Calculations on La2PdAgGe2(11-20) surface (P-6m2, #187) (4.4 Å thick) with WC (remark: doubtful: it includes the strain energy of another functional's geometry) yield an E_surf of 1.3 J m-2.
Calculations on Hf3Au2CuAl3(10-10) surface (P-62m, #189) (11.6 Å thick) with optPBE-vdW (remark: doubtful: it includes the strain energy of another functional's geometry) yield an E_surf of 1.9 J m-2.
Calculations on Hf6PtP2(10-10) surface (P-62m, #189) (6.3 Å thick) with r²SCAN yield an E_surf of 1.8 J m-2.
With SevenNet-0 (machine-learned potential), we obtain for Mg2Sc2Pt3(10-11) surface (R-3m, #166) (11.6 Å thick) an E_surf of 1.3 J m-2.
Calculations on the (100) surface of Li2TlAsS4 (I-42m) (6.6 Å film) with GGA-PBEsol yield an E_surf of 0.3 J m-2.
Calculations on IrPdSi2(010) surface (P21/m, #11) (3.5 Å thick) with DFT-LDA (remark: doubtful: it includes the strain energy of another functional's geometry) yield an E_surf of 1.9 J m-2.
With PET-OMAD-S (machine-learned potential), we obtain for ScHfIr2(100) surface (I4/mmm, #139) (6.6 Å thick) an E_surf of 1.9 J m-2.
Calculations on indium monophosphide(100) surface (P42/mnm, #136) (7.2 Å thick) with DFT-LDA (remark: doubtful: it includes the strain energy of another functional's geometry) yield an E_surf of 0.6 J m-2. Experiment gives InP (F-43m) a surface energy of 0.86 J/m² (single crystal, (110) face, indentation bend fracture).
Calculations on CaYRh4Sn2(11-20) surface (P-6m2, #187) (4.4 Å thick) with HSE (remark: doubtful: it includes the strain energy of another functional's geometry) yield an E_surf of 1.3 J m-2.
Calculations on CsAuTe(001) surface (Pmma, #51) (7.3 Å thick) with PET-OMat-S (machine-learned potential) yield an E_surf of 0.0 J m-2.
Calculations on CuPbAsO4(010) surface (P-1, #2) (11.4 Å thick) with r²SCAN yield an E_surf of 0.3 J m-2.
Calculations on Ru5Ir6Co(001) surface (Immm, #71) (17.0 Å thick) with PET-OMat-S (machine-learned potential) yield an E_surf of 3.1 J m-2.
With MACE-MPA-0 (machine-learned potential), we obtain for HfTiSiGe(010) surface (P21/m, #11) (7.4 Å thick) an E_surf of 1.7 J m-2.
With r2SCAN+rVV10, we obtain for Y2IrNi(010) surface (Amm2, #38) (3.9 Å thick) an E_surf of 1.5 J m-2.
With HSE, we obtain for RbHgBr3(001) surface (C2/m, #12) (15.3 Å thick) an E_surf of 0.1 J m-2.
Calculations on LaNiCuSi2(100) surface (P4/nmm, #129) (8.2 Å thick) with DFT-LDA (remark: doubtful: it includes the strain energy of another functional's geometry) yield an E_surf of 1.7 J m-2.
Calculations on BaAg2Al2(100) surface (P4/nmm, #129) (9.2 Å thick) with r2SCAN+SOC (remark: doubtful: it includes the strain energy of another functional's geometry) yield an E_surf of 0.8 J m-2.
With vdW-DF-cx, we obtain for the (110) surface of LiTaRuSi (F-43m) (19.1 Å film) (remark: doubtful: it includes the strain energy of another functional's geometry) an E_surf of 2.6 J m-2.
Calculations on the (100) surface of Pd5Ag2 (C2/c) (12.3 Å film) with EAM (force field) yield an E_surf of 1.9 J m-2.
Calculations on NiCu(001) surface (I41/amd, #141) (8.7 Å thick) with EAM (force field) yield an E_surf of 2.7 J m-2.
Calculations on Hf2TaGe6(001) surface (C222, #21) (20.7 Å thick) with HSE (remark: doubtful: it includes the strain energy of another functional's geometry) yield an E_surf of 1.8 J m-2.
With HISS, we obtain for LaPtGa3(100) surface (I4mm, #107) (6.5 Å thick) (remark: doubtful: it includes the strain energy of another functional's geometry) an E_surf of 1.3 J m-2.
With PET-OMat-S (machine-learned potential), we obtain for BaMg2Ge2(100) surface (I4/mmm, #139) (4.6 Å thick) an E_surf of 0.7 J m-2.
With WC, we obtain for B-ditantalum pentoxide(110) surface (9.1 Å thick) (remark: doubtful: it includes the strain energy of another functional's geometry) an E_surf of 1.0 J m-2.
With GGA-PBEsol, we obtain for the (100) surface of EuRhSi3 (I4mm) (6.2 Å film) an E_surf of 1.3 J m-2.
Calculations on Hf2MoRu(110) surface (P4/mmm, #123) (6.8 Å thick) with GGA-PBEsol yield an E_surf of 2.6 J m-2.
With HSE, we obtain for Co2GaGe(110) surface (Fm-3m, #225) (8.1 Å thick) (remark: doubtful: it includes the strain energy of another functional's geometry) an E_surf of 1.1 J m-2.
Calculations on the (11-20) surface of Ga3AlAs4 (P3m1) (10.0 Å film) with r²SCAN yield an E_surf of 0.7 J m-2.
With GGA-PBEsol, we obtain for CrZrTaC3(010) surface (Imm2, #44) (4.5 Å thick) an E_surf of 1.6 J m-2.
Calculations on the (100) face of dilithium tungstate(IV) (9.8 Å thick) with DFT-LDA (remark: doubtful: it includes the strain energy of another functional's geometry) yield an E_surf of 0.4 J m-2.
Calculations on the (001) surface of CaCO3 (P-1) (12.5 Å film) with HISS (remark: doubtful: it includes the strain energy of another functional's geometry) yield an E_surf of 0.4 J m-2. Experiment gives CaCO3 (R-3c) a surface energy of 0.23 J/m² (single crystal, solid-vapour).
Calculations on CuAlF6(11-20) surface (R-3, #148) (4.8 Å thick) with SevenNet-l3i5 (machine-learned potential) yield an E_surf of 0.4 J m-2.